Task: estimate the HSE06 with spin–orbit coupling result for In0.125Al0.875N/GaN on AlN(0001) (remark: this method failed a lab check: barrier for holes).
Answer: barrier height for holes going from In$_{0.125}$Al$_{0.875}$N to GaN -0.557 eV